DFT results

formula & functional & result \\
\hline
fcc Au(111)/cubic GaSb(111)A interface & r²SCAN+rVV10 & shortest distance across 2.67 Å; interface dipole 1.17 eV \\
Fm-3m Au(100) on I4/mmm PbF4(001) & r²SCAN+rVV10 & shortest distance across 2.30 Å; interface dipole -3.17 eV \\
hexagonal GaN(11-20)/SiO2(101) [P4_12_12] interface, lattice match 2 & r²SCAN+rVV10 & shortest distance across 1.76 Å \\
Pm-3m RuAl(110) on F-43m TiPtSn(110) & r²SCAN+rVV10 & shortest distance across 2.43 Å; interface dipole 0.215 eV \\
α-Al(111)/orthorhombic P2O5(100) interface & r²SCAN+rVV10 & shortest distance across 2.94 Å; interface dipole 0.138 eV \\
fcc Au(100)/tetragonal ScPO4(110) interface & r²SCAN+rVV10 & shortest distance across 2.63 Å; interface dipole 0.480 eV \\
trigonal Ti2O(0001)/cubic AlSb(111)A interface, lattice match 2 & r²SCAN+rVV10 & shortest distance across 2.67 Å; interface dipole 1.09 eV \\
cubic TiN(100)/cubic CaSe(100) interface, lattice match 2 & r²SCAN+rVV10 & shortest distance across 2.64 Å; interface dipole 0.0688 eV \\
tetragonal MoO2(001)/rhombohedral Al2O3(01-12) interface, lattice match 4 & r²SCAN+rVV10 & shortest distance across 1.85 Å; interface dipole -0.281 eV \\
P4/nmm CuMnAs(110) on P63mc AlN(0001)B, fit 2 & r²SCAN+rVV10 & shortest distance across 1.94 Å \\
Pm-3m PrCd(100) on P63mc AlN(10-10), fit 4 & r²SCAN+rVV10 & shortest distance across 2.46 Å; interface dipole -0.754 eV \\
hexagonal Ru(0001)/hexagonal GaN(10-10) interface & r²SCAN+rVV10 & shortest distance across 2.18 Å; interface dipole 0.398 eV \\
α-Ta(110)/cubic CdF2(110) interface, lattice match 2 & r²SCAN+rVV10 & shortest distance across 2.09 Å; interface dipole 1.21 eV \\
cubic Fe(110)/rhombohedral B6As(01-12) interface & r²SCAN+rVV10 & shortest distance across 2.02 Å; interface dipole 0.377 eV \\
cubic Si(100)/monoclinic ZnAs2(100) interface & r²SCAN+rVV10 & shortest distance across 2.33 Å \\
body-centered tetragonal In(001)/monoclinic AsS2(100) interface & r²SCAN+rVV10 & shortest distance across 2.59 Å; interface dipole -0.329 eV \\
fluorite-type PtIn2(111)/hexagonal GaS(0001) interface & r²SCAN+rVV10 & shortest distance across 3.01 Å; interface dipole 0.103 eV \\
P-3m1 ZrTe2(0001) on P42/mnm ZnSb2O6(100) & r²SCAN+rVV10 & shortest distance across 2.98 Å; interface dipole -1.37 eV \\
β′-NbRu(101)/cubic SrTiO3(110) interface & r²SCAN+rVV10 & shortest distance across 1.91 Å; interface dipole 0.393 eV \\
tetragonal TaO2(110)/cubic BAs(111)B interface, lattice match 2 & r²SCAN+rVV10 & shortest distance across 2.14 Å; interface dipole -0.678 eV \\
Pm-3m TbMg(100) on R-3c InF3(10-14) & r²SCAN+rVV10 & shortest distance across 2.14 Å; interface dipole -2.71 eV \\
P4/mbm Mo3B2(100) on Fm-3m CaO(100) & r²SCAN+rVV10 & shortest distance across 2.07 Å; interface dipole 2.46 eV \\
cubic FeS2(100)/cubic C(100) interface & r²SCAN+rVV10 & shortest distance across 1.78 Å \\
cubic YbHg(111)/cubic AlSb(111)B interface, lattice match 2 & r²SCAN+rVV10 & shortest distance across 2.77 Å; interface dipole -1.41 eV \\
P4/mmm MnPt(001) on Pm-3m BaZrO3(100) & r²SCAN+rVV10 & shortest distance across 2.06 Å; interface dipole 1.80 eV \\
hexagonal WC(10-10)/cuprite Cu2O(110) interface & r²SCAN+rVV10 & shortest distance across 1.89 Å; interface dipole 0.823 eV \\
trigonal La2O3(0001)/cubic Si(111) interface, lattice match 2 & r²SCAN+rVV10 & shortest distance across 1.70 Å \\
fcc Au(110)/trigonal MgI2(0001) interface & r²SCAN+rVV10 & shortest distance across 3.07 Å; interface dipole 1.15 eV \\
body-centered tetragonal In(001)/cubic InSb(100) interface & r²SCAN+rVV10 & shortest distance across 2.91 Å; interface dipole -0.897 eV \\
trigonal TiTe2(0001)/cubic CaTe(100) interface & r²SCAN+rVV10 & shortest distance across 3.65 Å; interface dipole 0.327 eV \\
cubic HoTl(110)/α-SrTa2O6(001) interface & r²SCAN+rVV10 & shortest distance across 2.24 Å; interface dipole 0.620 eV \\
fcc Cu(110)/orthorhombic MoO3(100) interface & r²SCAN+rVV10 & shortest distance across 1.85 Å; interface dipole -2.17 eV \\